DFT (r2SCAN) gives SnBa₄Br₁₀ (space group I4/m, tetragonal) an atomic volume of 37.0 Å3/atom. DFT (LDA) gives NbZnAgO₄ (space group I4̄, tetragonal) ((001) in-plane biaxial strain of -1.5%) an electron band mass of 0.64 mₑ. DFT (LDA) predicts that wurtzite MgTe (space group P63mc) has a calculated smallest valence-to-conduction band gap at the same k-point of 2.266 eV. In the lab, it shows a band gap of 3.49 eV (β, wurtzite, direct). DFT (r2SCAN) predicts that Al₃NiTi₂ (space group Cmmm, orthorhombic) has a density ρ of 4.446 g/cm^3, a nearest-neighbor distance averaged over all atoms of 2.685 angstrom, a lattice parameter along the a axis of 3.791 angstrom, a b lattice parameter of 11.84 angstrom, a length of lattice vector c of 3.919 angstrom and a ⟨d_NN⟩ (Ni site, 12-fold coordination) of 2.714 angstrom. DFT (LDA) gives C₅₂H₄₆O₄ (space group P1̄, triclinic) (remark: doubtful: it includes the strain energy of another functional's geometry) an E_f of -0.08 eV atom⁻¹. DFT (r2SCAN) gives TlHf₂C MAX phase ([0001] axis strained uniaxially by -1.5%) a N(E) within ~0.2 eV of E_F of 0.235 states/eV per atom, a strain energy of 3.236 meV atom⁻¹ and an applied uniaxial stress (σ > 0 for tension) of -3.730 GPa. DFT-PBEsol gives rutile-type ZrO2 (space group P42/mnm) a lowest zone-center optical phonon frequency (negative if imaginary) of 114.6 cm⁻¹, a one-third of the trace of the high-frequency dielectric tensor of 5.150, a zero-frequency electronic refractive index (directional average) of 2.269 and a signed birefringence (n_ε − n_ω) of 0.140. Experimentally, ZrO2 (cubic, Fm-3m) has a refractive index of 2.18 (single crystal, at 589 nm, synthetic gem cubic zirconia). Experimentally, ZrO2 (phase not stated) has a size of the birefringence of 0.07. Experimentally, ZrO2 (tetragonal, P42/nmc) has an electronic permittivity of 4.9 (average over directions). DFT (r2SCAN) gives Al₂BeSiN₄ (space group I4̄2m, tetragonal) an electron band mass of 0.37 mₑ.